First-principles data

compound, system, functional, remark, result
the reaction SiBr* → Br* + Si* on Mo(110), -, harmonic transition-state theory on optB88-vdW//rev-vdW-DF2, the same calculation in rev-vdW-DF2 missed its lab check on barriers; the saddle is mainly another motion than the bond's breaking, "log10 of the forward rate constant in s⁻¹ (200 °C) 9.6; log10 of the forward rate constant in s⁻¹ (300 °C) 10.1; log10 of the forward rate constant in s⁻¹ (400 °C) 10.4; log10 of the backward rate constant in s⁻¹ (300 °C, per site at unit coverages) 1.6"
reaction CN* → C* + N* on Rh(111) precovered with 5.0 CH3C per nm², 1.01 nm² cell, harmonic transition-state theory on rev-vdW-DF2, "this method missed its lab check on clean surfaces' barriers; the barrier may be too low, as DFT didn't follow the whole path", "log10 of the forward rate constant in s⁻¹ (200 °C) -8.4; log10 of the forward rate constant in s⁻¹ (300 °C) -4.9; log10 of the forward rate constant in s⁻¹ (400 °C) -2.4; log10 of the backward rate constant in s⁻¹ (300 °C, per site at unit coverages) -3.1"
reaction HCOOH* → HCO* + OH* on Ru(0001) precovered with 1.9 (EtCp) per nm², 1.59 nm² cell, harmonic transition-state theory on RPBE//rev-vdW-DF2, -, log10 of the forward rate constant in s⁻¹ (200 °C) 6.7; log10 of the forward rate constant in s⁻¹ (300 °C) 7.7; log10 of the forward rate constant in s⁻¹ (400 °C) 8.4
the reaction iPr-amd* → CH3CH(CH3)NCCH3* + CH3CH(CH3)N* on Ni/Si-terminated NiSi(111), "iPr-amd: N,N'-diisopropylacetamidinate", harmonic transition-state theory on r2SCAN+rVV10//rev-vdW-DF2, the same calculation in rev-vdW-DF2 missed its lab check on barriers, "log10 of the forward rate constant in s⁻¹ (200 °C) 8.0; log10 of the forward rate constant in s⁻¹ (300 °C) 8.9; log10 of the forward rate constant in s⁻¹ (400 °C) 9.6; log10 of the backward rate constant in s⁻¹ (300 °C, per site at unit coverages) 1.0"
dissociation of adsorbed SiBr₂Cl₂ into adsorbed SiBrCl₂ and adsorbed Br on the Si-terminated (021) surface of C49-TiSi₂ (indexed with a < c < b), -, harmonic transition-state theory on optB88-vdW//rev-vdW-DF2, the same calculation in rev-vdW-DF2 missed its lab check on barriers; the saddle is mainly another motion than the bond's breaking, "log10 of the forward rate constant in s⁻¹ (200 °C) 7.0; log10 of the forward rate constant in s⁻¹ (300 °C) 8.0; log10 of the forward rate constant in s⁻¹ (400 °C) 8.7; log10 of the backward rate constant in s⁻¹ (300 °C, per site at unit coverages) -3.3; log10 of the reaction probability per collision from the gas (300 °C) -4.8"
the reaction cyclo[CH(CH2CH3)CH2CH2CH2CH2]* → cyclo[C(CH2CH3)CH2CH2CH2CH2]* + H* on Ni(111), -, harmonic transition-state theory on rev-vdW-DF2, this method missed its lab check on barriers, "log10 of the forward rate constant in s⁻¹ (200 °C) 3.2; log10 of the forward rate constant in s⁻¹ (300 °C) 4.9; log10 of the forward rate constant in s⁻¹ (400 °C) 6.0; log10 of the backward rate constant in s⁻¹ (300 °C, per site at unit coverages) 8.6; log10 of the reaction probability per collision from the gas (300 °C) -5.4"
the reaction Co(CH3NC(CH3)NCH2)* → Co* + CH3NC(CH3)NCH2* on Co/Si-terminated CoSi(100) precovered with 6.8 SiCl per nm², 1.17 nm² cell, harmonic transition-state theory on optB88-vdW//rev-vdW-DF2, the same calculation in rev-vdW-DF2 missed its lab check on clean surfaces' barriers; the layer has a lower arrangement that the search missed; the saddle has no imaginary mode on a rigid slab; the layer rearranges into a lower form than its reference, log10 of the forward rate constant in s⁻¹ (200 °C) 10.1; log10 of the forward rate constant in s⁻¹ (300 °C) 10.5; log10 of the forward rate constant in s⁻¹ (400 °C) 10.9
N(CH₃)₂(a) → CH₃NCH₂(a) + H(a) on HfN(100)-Hf/N, -, harmonic transition-state theory on optB88-vdW//rev-vdW-DF2, "the same calculation in rev-vdW-DF2 missed its lab check on barriers; the program warned about an electronic state; the barrier may be too low, as DFT didn't follow the whole path", "log10 of the forward rate constant in s⁻¹ (200 °C) 4.5; log10 of the forward rate constant in s⁻¹ (300 °C) 5.8; log10 of the forward rate constant in s⁻¹ (400 °C) 6.7; log10 of the backward rate constant in s⁻¹ (300 °C, per site at unit coverages) 5.6"
OC(O)CC(O)CF₂O(ads) → CF₂C(O)CC(O)O(ads) + O(ads) on the Cu(111) surface, -, harmonic transition-state theory on optB88-vdW//rev-vdW-DF2, the same calculation in rev-vdW-DF2 missed its lab check on barriers, "log10 of the forward rate constant in s⁻¹ (200 °C) -0.7; log10 of the forward rate constant in s⁻¹ (300 °C) 1.7; log10 of the forward rate constant in s⁻¹ (400 °C) 3.4; log10 of the backward rate constant in s⁻¹ (300 °C, per site at unit coverages) 10.9"
the reaction CCHCH2O* + O* → CCHCHO* + OH* on Co(0001), -, harmonic transition-state theory on optB88-vdW//rev-vdW-DF2, the same calculation in rev-vdW-DF2 missed its lab check on barriers, "log10 of the forward rate constant in s⁻¹ (200 °C, per site at unit coverages) 2.4; log10 of the forward rate constant in s⁻¹ (300 °C, per site at unit coverages) 4.3; log10 of the forward rate constant in s⁻¹ (400 °C, per site at unit coverages) 5.6; log10 of the backward rate constant in s⁻¹ (300 °C, per site at unit coverages) 3.7"
reaction Ir(MeCp)(cod)* + O* → Ir(cod)* + cyclo[C(CH3)(O)CHCHCHCH]* on Ir(211) precovered with 7.7 O per nm², "1.82 nm² cell, cod: 1,5-cyclooctadiene", harmonic transition-state theory on RPBE//rev-vdW-DF2, "an adsorbed state may be short-lived; the path may rise further; the barrier may be too low, as DFT didn't follow the whole path; only an estimate, as no saddle converged; may be too fast, as any rise to the separated fragments isn't counted", "log10 of the forward rate constant in s⁻¹ (200 °C, per site at unit coverages) -32.7; log10 of the forward rate constant in s⁻¹ (300 °C, per site at unit coverages) -25.2; log10 of the forward rate constant in s⁻¹ (400 °C, per site at unit coverages) -19.9"
splitting of chemisorbed CH₃CH(CH₃)NCHCNC(CH₃)CH₃ into adsorbed CH₃CH(CH₃)NCHCNC(CH₂)CH₃ and a hydrogen adatom on Si-terminated NiSi₂(111), -, harmonic transition-state theory on rev-vdW-DF2, this method missed its lab check on barriers, "log10 of the forward rate constant in s⁻¹ (200 °C) 6.6; log10 of the forward rate constant in s⁻¹ (300 °C) 7.9; log10 of the forward rate constant in s⁻¹ (400 °C) 8.8; log10 of the backward rate constant in s⁻¹ (300 °C, per site at unit coverages) 5.9"
elementary reaction *Al(Me-amd)(CH₃)₂ → *Al(Me-amd)(CH₃) + *CH₃ on Al₃Sc(111) (Al/Sc termination), "Me-amd: N,N'-dimethylacetamidinate", harmonic transition-state theory on optB88-vdW//rev-vdW-DF2, the same calculation in rev-vdW-DF2 missed its lab check on barriers, "log10 of the forward rate constant in s⁻¹ (200 °C) 7.8; log10 of the forward rate constant in s⁻¹ (300 °C) 8.9; log10 of the forward rate constant in s⁻¹ (400 °C) 9.6; log10 of the backward rate constant in s⁻¹ (300 °C, per site at unit coverages) 5.8; log10 of the reaction probability per collision from the gas (300 °C) -0.5"
reaction AlCpCl* → Al(Cp)* + Cl* on Al-terminated θ-CuAl2(001), -, harmonic transition-state theory on r2SCAN+rVV10//rev-vdW-DF2, the same calculation in rev-vdW-DF2 missed its lab check on barriers, "log10 of the forward rate constant in s⁻¹ (200 °C) 6.7; log10 of the forward rate constant in s⁻¹ (300 °C) 7.4; log10 of the forward rate constant in s⁻¹ (400 °C) 7.9; log10 of the backward rate constant in s⁻¹ (300 °C, per site at unit coverages) 8.6"
"transfer of one H atom from adsorbed cyclo[CH₂CH₂CH₂CHCH] to the surface, giving cyclo[CH₂CH₂CHCHCH]*, on the silicon-terminated (110) facet of Mo₅Si₃", -, harmonic transition-state theory on rev-vdW-DF2, this method missed its lab check on barriers, "log10 of the forward rate constant in s⁻¹ (200 °C) 4.7; log10 of the forward rate constant in s⁻¹ (300 °C) 6.2; log10 of the forward rate constant in s⁻¹ (400 °C) 7.2; log10 of the backward rate constant in s⁻¹ (300 °C, per site at unit coverages) 8.1; log10 of the reaction probability per collision from the gas (300 °C) 0.0"
the reaction Ta(NH3)F2* → TaF2* + NH3* on N-terminated ε-TaN(10-11), -, harmonic transition-state theory on RPBE//rev-vdW-DF2, "the barrier may be too low, as DFT didn't follow the whole path", "log10 of the forward rate constant in s⁻¹ (200 °C) 7.7; log10 of the forward rate constant in s⁻¹ (300 °C) 8.6; log10 of the forward rate constant in s⁻¹ (400 °C) 9.2; log10 of the backward rate constant in s⁻¹ (300 °C, per site at unit coverages) 4.1"
reaction Al(CH3CH(CH2)CH3)2(N(CH3)2)* → Al(CH3CH(CH2)CH3)(N(CH3)2)* + CH3CH(CH2)CH3* on Al-terminated γ-TiAl(110), -, harmonic transition-state theory on rev-vdW-DF2, this method missed its lab check on barriers, "log10 of the forward rate constant in s⁻¹ (200 °C) 11.8; log10 of the forward rate constant in s⁻¹ (300 °C) 12.0; log10 of the forward rate constant in s⁻¹ (400 °C) 12.0; log10 of the backward rate constant in s⁻¹ (300 °C, per site at unit coverages) 7.9; log10 of the reaction probability per collision from the gas (300 °C) 0.0"
the reaction Co(CH3N(CH2)CH2CH2N(CH3)CH3)Cl2* → CoCl2* + CH3N(CH2)CH2CH2N(CH3)CH3* on Si-terminated CoSi2(111), -, harmonic transition-state theory on RPBE//rev-vdW-DF2, the saddle has no imaginary mode on a rigid slab; the saddle is mainly another motion than the bond's breaking, "log10 of the forward rate constant in s⁻¹ (200 °C) 12.4; log10 of the forward rate constant in s⁻¹ (300 °C) 12.5; log10 of the forward rate constant in s⁻¹ (400 °C) 12.6; log10 of the backward rate constant in s⁻¹ (300 °C, per site at unit coverages) 8.1"
CH₂CHCHC(a) → CHCHCHC(a) + H(a) on TiN(100)-N/Ti, -, harmonic transition-state theory on RPBE//rev-vdW-DF2, -, "log10 of the forward rate constant in s⁻¹ (200 °C) 0.3; log10 of the forward rate constant in s⁻¹ (300 °C) 2.4; log10 of the forward rate constant in s⁻¹ (400 °C) 3.9; log10 of the backward rate constant in s⁻¹ (300 °C, per site at unit coverages) 9.0"
AlH(CH₂CHCH₂)(a) → Al(CH₂CHCH₂)(a) + H(a) on IrAl(110)-Al/Ir, -, harmonic transition-state theory on optB88-vdW//rev-vdW-DF2, the same calculation in rev-vdW-DF2 missed its lab check on barriers, "log10 of the forward rate constant in s⁻¹ (200 °C) 11.5; log10 of the forward rate constant in s⁻¹ (300 °C) 11.7; log10 of the forward rate constant in s⁻¹ (400 °C) 11.9; log10 of the backward rate constant in s⁻¹ (300 °C, per site at unit coverages) 9.8"
dissociation of adsorbed Al(C₂H₅)I₂ into adsorbed AlI₂ and C₂H₅ on the Al-terminated Al₃Ta(110) surface, -, harmonic transition-state theory on rev-vdW-DF2, this method missed its lab check on barriers, "log10 of the forward rate constant in s⁻¹ (200 °C) 5.3; log10 of the forward rate constant in s⁻¹ (300 °C) 6.6; log10 of the forward rate constant in s⁻¹ (400 °C) 7.5; log10 of the backward rate constant in s⁻¹ (300 °C, per site at unit coverages) 9.8; log10 of the reaction probability per collision from the gas (300 °C) 0.0"